Computed values

Compound & System & Functional & Remark & Unit-cell edge length a [Å] & b-axis lattice constant [Å] & Lattice constant c [Å] \\
\hline
polar orthorhombic (Pca21) Hf0.5Zr0.5O2 with Ga on 3.12% of the cation sites and P on 3.12% of the cation sites & stress-free, one quasi-random Hf15Zr15GaPO64 cell & DFT (PBEsol) & not checked against measurements & 5.256 & 5.030 & 5.058 \\